ZrSiO₄ in I4₁/amd, #141, vacancy–vacancy defect pair (V_O–V_Si), charge -3, spin 1/2, about Cs symmetry, nucleus: Si with 4 O at 1.62 Å, 3.65 Å from the atom with the most spin by DD-PBE0 on HSE06 geometries (remark: the isotropic part lacks core polarization) => isotropic ²⁹Si hyperfine parameter A_iso -20.7 MHz, anisotropic part b of the silicon-29 hyperfine interaction (where A∥ = a + 2b) -1.04 MHz
gas-phase reaction e + Mo(C₆H₆)(CO) → C₆H₆⁺ + Mo(CO) + 2e by CCSD(T)//ωB97X-D3(BJ) (remark: not checked against measurements; some of this molecule's thresholds have a large triples correction) => thermochemical threshold Eth(0 K) 12.26 eV
N replacing O, with added H, close to the interface of the a-SiO₂/a-InGaZnO₄ heterostructure, model no. 2, a-InGaZnO₄ side of interface 1, d = 1.5 Å by hybrid DFT (HSE06) (remark: one site in one model; includes a wider rearrangement of the stack; a lower state of another sort isn't counted; an unsure charge correction; the passivant doesn't stay bonded at the defect; not checked against measurements) => energy released on binding a free H atom, with the defect in charge state +5 both before and after 3.55 eV
α-Al2O3 in R-3c, Zn on Al's site next to Zn on Al's site, charge 0, spin 1, about Ci symmetry, nucleus: O with 2 Al at 1.85 to 1.94 Å and 2 Zn at 1.98 to 2.16 Å, with the most spin, mean of 2 alike by hybrid DFT (HSE06) (remark: HSE06, which gave the structure, may spread the hole too far) => p contribution to the site's PAW-sphere spin magnetisation 0.509 electrons
reaction Ru(Me-amd)2(CO)2* + O* → Ru(Me-amd)2(CO)* + CO2* on Ru(0001) precovered with 5.0 O per nm², 1.59 nm² cell, Me-amd: N,N'-dimethylacetamidinate by r2SCAN+rVV10//rev-vdW-DF2 (remark: the same calculation in rev-vdW-DF2 missed its lab check on clean surfaces' barriers; the barrier may be far too high, as the path may not begin at the reactant's lowest pose; a lower path, on which other bonds change too, may exist; the barrier may be too low, as DFT didn't follow the whole path; DFT didn't follow the whole path) => activation barrier with respect to the separately adsorbed reactants 2.98 eV
monolayer WSe₂ capped with amorphous HfO₂, added F atom (bonded to 1 Hf at 1.91 Å; at the interface) at a Se vacancy with added 2 F (charge -2; 1.2 Å into the monolayer WSe2 from the interface) in a stack by PBEsol ΔSCF on HSE06+D3(BJ) geometries (remark: atoms' shifts narrowly missed their lab check; one small model of the interface) => F 1s core binding energy relative to EV of monolayer WSe₂, with one-line calibration to experiment 683.30 eV
amorphous oxide of In and Ga in the atomic ratio 2:1, O atom (neighbours In at 2.07 Å (which has 5 O), In at 2.08 Å (5 O), In at 2.24 Å (6 O)), no defects, quench #5, broadening = 1 eV, energy calibrated to expt. ZnO peak by r2SCAN with half a core hole (remark: such values missed their lab check; a learned potential made the glass) => oxygen K-edge photoabsorption onset (defined by σ reaching 0.25 Mb) 530.52 eV, intensity-weighted mean energy of the O K-edge absorption (528–548 eV) 538.31 eV, energy of the 1st of 4 peaks in the oxygen K-edge X-ray absorption spectrum 532.7 eV, E_peak (O K-edge XAS, 2nd of 4 peaks) 537.1 eV, O K-edge XANES peak position (peak 3 of 4) 539.5 eV, photon energy of the 4th of 4 absorption maxima at the oxygen K edge 543.0 eV
a-La₂Si₂O₇, reaction Si-O + H2 → Si-H + H-O of one molecule with one Si-O bond, on average for 3 bonds taken as representative by r2SCAN+rVV10 (remark: barely checked against measurements; a learned potential made the glass; probably about 0.2 eV too low, to judge by coupled cluster on molecules; the search is unsure in glasses with a metal; at some sites the attacked bond doesn't fully break; includes the molecule's move from another atom, where it may react more easily) => Ea (from the molecule's lowest state next to the bond) 2.05 eV
bare (101̄0) face of AlN, C atom (in C2H6N; bonded to 3 H and N; C-N 1.45 Å; one of 2 alike) of reacted Sn(NMe2)4 (split into C4H12N2Sn (on Al and N), C2H6N (on Al and N) and C2H6N (on Al)), areal coverage of 0.59 per square nanometer by PBEsol ΔSCF on r2SCAN+rVV10 geometries (remark: not checked against measurements; other products may be lower) => ΔBE(C 1s) relative to C bound to 3 H and N in TDMASn vapor -0.43 eV
Hf on In's site near the interface of amorphous HfO2 on amorphous In3GaZn2O8, 4.6 Å into the amorphous In3GaZn2O8 from interface 1, at a site bonded to 6 O by HISS (remark: one site in one model; shallow levels aren't counted) => stable charge state q for any EF in the a-In₃GaZn₂O₈ gap 1 e
amorphous oxide of In and Ga in the atomic ratio 1:1, Ga atom (bonded to 4 O; to 5 O without the defect; 3.31 Å from the defect) at an O vacancy with one H 2.1 Å away (charge -1; as H on metal; the missing O was bonded to 3 Ga; the metals nearest to the vacant site are Ga at 1.7 Å, In at 1.7 Å, Ga at 2.7 Å, Ga at 3.3 Å and Ga at 3.4 Å) by LAK on r2SCAN geometries (remark: such values missed their lab check; a learned potential made the glass; metals trap two of the electrons, and in HSE06 such forms are almost never as stable as charge +1; includes a lasting rearrangement of the glass) => ⁷¹Ga quadrupolar coupling constant C_Q 11.5 MHz
Ge4Se3S in P-1, Sn on S's site, an ordered alloy by hybrid DFT (HSE06) (remark: a lower state may be missing; a charge may not be stable) => emission bandwidth at 300 K for hole capture by a center of charge -1 0.25 eV